First-principles data

When HfSiO4 (F-43m) (+2% biaxial strain in the (001) plane) is calculated with SevenNet-l3i5 (machine-learned potential), the elastic strain energy is 4.389 meV/atom and the direction-averaged in-plane stress σip (positive for tension) is 1.517 GPa.
When Al₂NbCs₃C₃ (P6̄2m) (+4.5% shear deformation between [11̄00] and [112̄0]) is calculated with SevenNet-l3i5 (machine-learned potential), the elastic strain energy is 4.777 meV/atom and the shear stress is 1.510 GPa.